Compound, Case, Theory, Remark, Charge state of lowest formation energy over the whole Si band gap [e]
interstitial O near the interface of nitrided SiO2 on Si(110), "9.4 Å into the Si from interface 2, bonded to 2 Si at charge 0", DFT (r2SCAN), one site in one model; shallow levels aren't counted, 0.00